DFT results

surface-fluorinated monoclinic HfO2(-111) (F areal density 18.3 nm⁻²), one impact of a neutral 25 eV Xe atom, incidence along the surface normal, impact parameter 1.14 Å with respect to F at height 1.0 Å and 1.30 Å with respect to Hf at depth 0.5 Å, surface temperature 0 K, depth counted downward from the top host atom
functional: r²SCAN molecular dynamics
remark: the total energy wasn't well conserved; one trajectory, not a mean
slab kinetic energy at 1.3 fs: 0.00 eV
slab kinetic energy at 11.6 fs: 0.00 eV
slab kinetic energy at 22.3 fs: 0.04 eV
slab kinetic energy at 33.1 fs: 0.89 eV
slab kinetic energy at 47.1 fs: 2.72 eV
slab kinetic energy at 63.2 fs: 6.54 eV

Mo(110)-(2×1)-O, 0.5 ML O in threefold hollow sites, one impact of a neutral 25 eV Ar atom, incident along the normal, on a line that passes 0.97 Å from Mo 0.1 Å below the top and 1.70 Å from Mo at the top, slab at 0 K, depths below the host's highest atom, negative above it
functional: r²SCAN molecular dynamics
remark: one trajectory, not a mean
slab kinetic energy at 148.8 fs: 5.29 eV
slab kinetic energy at 316.8 fs: 5.07 eV

clean W(100) surface, one impact of a neutral 25 eV He atom, normal incidence, impact parameters 1.81 and 1.89 Å to two top-layer W atoms, slab at 0 K, depth measured from the topmost host atom, positive inward
functional: r²SCAN molecular dynamics
remark: the total energy wasn't well conserved; one trajectory, not a mean
slab kinetic energy at 12.2 fs: 0.04 eV
slab kinetic energy at 14.5 fs: 0.20 eV
slab kinetic energy at 24.6 fs: 0.93 eV
slab kinetic energy at 38.6 fs: 3.65 eV
slab kinetic energy at 75.2 fs: 4.35 eV
slab kinetic energy at 122.8 fs: 5.34 eV

initially bare Si(100), with buckled dimers (p(2×2)), after adding 8.5 F per nm², one impact of a neutral 25 eV Ar atom, incident along the normal, on a line that passes 0.78 Å from F 1.4 Å above the top and 0.24 Å from Si 0.1 Å below the top, slab at 0 K, depths below the host's highest atom, negative above it
functional: r²SCAN molecular dynamics
remark: one trajectory, not a mean
slab kinetic energy at 487.1 fs: 4.47 eV

β-Si3N4(0001) (clean, reconstructed surface), one impact of a neutral 25 eV Ne atom, along the surface normal, targeted 0.1 Å off the highest Si atom, path 0.10 Å from Si (0.6 Å below the top) and 1.66 Å from N (at the top), 0 K slab, depth zero at the host's highest atom, positive downward
functional: r²SCAN molecular dynamics
remark: one trajectory, not a mean
slab kinetic energy at 35.7 fs: 8.62 eV
slab kinetic energy at 45.1 fs: 5.75 eV
slab kinetic energy at 54.4 fs: 5.03 eV
slab kinetic energy at 94.8 fs: 7.74 eV
slab kinetic energy at 176.5 fs: 4.90 eV

reconstructed a-Al2O3 surface with F, one impact of a neutral 50 eV Ar atom, incidence ⊥ surface, Al 0.41 Å off the incident axis at depth 1.6 Å, O 1.94 Å off it at depth 0.8 Å, slab T = 0 K, depth from the top host atom (+ below, − above)
functional: r²SCAN molecular dynamics
remark: one trajectory, not a mean; a learned potential made the glass
slab kinetic energy at 32.6 fs: 26.20 eV
slab kinetic energy at 50.4 fs: 25.24 eV
slab kinetic energy at 151 fs: 15.60 eV
slab kinetic energy at 210 fs: 15.70 eV
slab kinetic energy at 261.6 fs: 13.80 eV
slab kinetic energy at 314.4 fs: 12.06 eV

clean Cu(100) surface, one impact of a neutral 25 eV Ar atom, launched straight down at a 0 K slab, toward a spot 0.1 Å from the highest Cu atom, on a line 0.10 Å from a top Cu and 1.69 Å from another Cu 1.8 Å below the top, depths counted down from the highest host atom, negative values lying above it
functional: r²SCAN molecular dynamics
remark: one trajectory, not a mean
slab kinetic energy at 45.6 fs: 14.91 eV
slab kinetic energy at 63.2 fs: 12.37 eV
slab kinetic energy at 79.6 fs: 11.54 eV
slab kinetic energy at 95.6 fs: 10.14 eV
slab kinetic energy at 136.8 fs: 5.67 eV
slab kinetic energy at 513.5 fs: 3.05 eV

Cl:Si0.5Ge0.5(100)-2×1 with one terminal Cl on each of the two atoms of every dimer, one impact of a neutral 50 eV Ar atom, incidence at 75° to the normal, projectile path 1.96 Å from Cl raised 2.0 Å above the top and 1.78 Å from Cl raised 1.9 Å above the top, 0 K slab, depths from the highest atom of the host, negative above it
functional: r²SCAN molecular dynamics
remark: one trajectory, not a mean
slab kinetic energy at 25.9 fs: 0.00 eV
slab kinetic energy at 30.1 fs: 0.00 eV
slab kinetic energy at 39.4 fs: 0.35 eV
slab kinetic energy at 51.4 fs: 0.64 eV
slab kinetic energy at 81.6 fs: 1.65 eV
slab kinetic energy at 112 fs: 1.69 eV

pristine (100) facet of TiN, one impact of a neutral 15 eV Ar atom, perpendicular impact 0.1 Å from the topmost atom (N), trajectory 0.10 Å from N at the top and 0.10 Å from Ti at −2.2 Å relative to the top, substrate T = 0 K, depth referenced to the highest host atom, negative values above it
functional: r²SCAN molecular dynamics
remark: one trajectory, not a mean
slab kinetic energy at 67.3 fs: 2.15 eV
slab kinetic energy at 81.2 fs: 4.26 eV
slab kinetic energy at 93.8 fs: 5.95 eV
slab kinetic energy at 107.2 fs: 5.10 eV
slab kinetic energy at 120.3 fs: 4.83 eV
slab kinetic energy at 161.9 fs: 4.39 eV

clean Ru(0001) surface, one impact of a neutral 50 eV Ar atom, normal incidence, impact parameters 1.49 and 1.54 Å to two top-layer Ru atoms, slab at 0 K, depth measured from the topmost host atom, positive inward
functional: r²SCAN molecular dynamics
remark: one trajectory, not a mean
slab kinetic energy at 29 fs: 10.08 eV
slab kinetic energy at 86 fs: 17.35 eV
slab kinetic energy at 155.6 fs: 13.68 eV
slab kinetic energy at 220.6 fs: 14.26 eV
slab kinetic energy at 261.3 fs: 15.40 eV
slab kinetic energy at 303.7 fs: 14.01 eV

pristine (10-10) facet of GaN, one impact of a neutral 15 eV Ar atom, incident along the normal, aimed at a point 0.1 Å from the middle of the widest gap between the top atoms, on a line that passes 1.64 Å from N at the top and 1.73 Å from Ga 0.3 Å below the top, slab at 0 K, depths below the host's highest atom, negative above it
functional: r²SCAN molecular dynamics
remark: one trajectory, not a mean
slab kinetic energy at 64.4 fs: 5.04 eV
slab kinetic energy at 84 fs: 2.75 eV
slab kinetic energy at 98.1 fs: 3.07 eV
slab kinetic energy at 112.1 fs: 4.01 eV
slab kinetic energy at 126.1 fs: 4.96 eV
slab kinetic energy at 168.2 fs: 5.72 eV

self-supported h-BN sheet one atomic layer thick, one impact of a neutral 50 eV Ar atom, incident at 75° from the normal, on a line that passes 1.75 Å from N at the top and 1.78 Å from B at the top, slab at 0 K, depths below the host's highest atom, negative above it
functional: r²SCAN molecular dynamics
remark: one trajectory, not a mean
slab kinetic energy at 108.9 fs: 2.47 eV
slab kinetic energy at 149.2 fs: 2.35 eV